Simulation summary

Q: What does r²SCAN-D4//ωB97X-D3(BJ) give for the Ir(NH$_{2}$)$_{2}$⁺ + NH$_{2}$ + 2e⁻ channel in electron ionization of gas-phase Ir(NH$_{2}$)$_{3}$ (remark: not checked against measurements; a ground state's spin is unsure)?
A: The 0 K thermochemical threshold energy is 11.28 eV.

Q: What does harmonic transition-state theory on rev-vdW-DF2 give for the reaction Al(Me-amd)(CH3)2* → Al(Me-amd)(CH3)* + CH3* on Ni(111) (Me-amd: N,N'-dimethylacetamidinate) (remark: this method missed its lab check on barriers)?
A: The log10 of the forward rate constant in s⁻¹ at 200 °C is 12.0, the log10 of the forward rate constant in s⁻¹ at 300 °C is 12.0, the log10 of the forward rate constant in s⁻¹ at 400 °C is 12.1, the log10 of the reverse rate constant in s⁻¹ at 300 °C, per site at unit coverages is 7.6 and the base-10 logarithm of the reactive sticking coefficient at 300 °C is 0.0.

Task: estimate the B3LYP-D4/C-PCM result for the third intermediate in the aqueous cleavage of the Si-N bond of Si(NH2)2-NH in the ring Si(NH2)2NH(SiH2NH)2 (a cluster model of silicon nitride) by HF (3 further explicit waters, etchant at 1 mol/L, associative path; at this point: adduct).
Answer: length of the Si–N bond to the leaving group 1.749 Å, internuclear separation R(Si–F) of the new bond 1.719 Å and angle between the newly formed bond and the leaving-group bond 92 degrees

Q: What does r²SCAN+rVV10 give for Gd-substituted polar orthorhombic HfO$_{2}$ with Gd on 6.25% of cation sites and 1.56% of the O sites vacant to compensate it ((111) thin film under +1% epitaxial strain, equal biaxial, one Hf$_{30}$Gd$_{2}$O$_{63}$ SQS supercell, single-domain, Cartesian 1 along the longest lattice vector of the polar cell, 3 along +P with fluorite as the zero of polarization)?
A: The clamped-ion e33 is 0.57 C m⁻², the relaxed-ion minus clamped-ion piezoelectric constant e33 is -1.91 C m⁻² and the clamped-ion component C33 of the elastic tensor is 432 GPa.

Task: estimate the DFT (r2SCAN) result for an O atom (bonded to 1 Ga and 3 Zn; 3.02 Å from the defect) at interstitial H (charge -1; as H on metal; nearest metals Zn at 1.6 Å, Zn at 1.6 Å, In at 2.7 Å, Zn at 3.1 Å and Zn at 3.2 Å) in amorphous In-Ga-Zn oxide (In:Ga:Zn = 1:3:6) (remark: not checked against measurements; a learned potential made the glass; usually not the lowest form at this charge; includes a lasting rearrangement of the glass; without the cell's charged background, about 0.2 eV higher per unit of positive charge; with the core hole its sign may differ).
Answer: initial-state O 1s core-level shift (CLS) from the mean O binding energy in the defect-free film -0.19 eV and initial-state oxygen 1s core-electron binding energy minus that of the same atom without the defect -0.03 eV

Task: estimate the r²SCAN+rVV10//rev-vdW-DF2 result for CO adsorbed on Rh(211) (remark: the same calculation in rev-vdW-DF2 missed its lab check on binding energies; the slab's lower magnetic state isn't used).
Answer: G$_{ads}$ (harmonic), 10 Pa, 200 °C -1.22 eV, G$_{ads}$ (harmonic), 10 Pa, 300 °C -0.99 eV and G$_{ads}$ (harmonic), 10 Pa, 400 °C -0.76 eV

Q: What does DFT-PBEsol give for Sr-substituted polar orthorhombic HfO$_{2}$ with Sr on 3.12% of cation sites and 1.56% of the O sites vacant to compensate it (film constrained in plane to the (111) net of the polar phase, biaxially strained by +3%, own lowest-energy orientation, alloy modeled by one Hf$_{31}$SrO$_{63}$ SQS) (remark: not checked against measurements)?
A: The ΔE relative to the polar Pca2_1 film is 0.0 meV per formula unit.

Task: estimate the DD-r²SCAN result for vanadium (V, which isn't a vacancy) on Hf's site in monoclinic HfO2 in P21/c (in its lowest form at each charge) (remark: the supercell may bias an open shell's anisotropy; not checked against measurements).
Answer: P$_{min}$ (q = -1, E$_{F}$ at VBM), lowest principal value of the elastic dipole tensor P$_{ij}$ (P > 0 for expansion) -7.2 eV, intermediate principal value of the elastic dipole tensor (positive = expansive) for charge state -1, Fermi level at the VBM -4.5 eV and highest principal component of the elastic dipole tensor, P$_{max}$ (charge state -1, Fermi level at the valence band maximum, positive for expansion of the host) 0.0 eV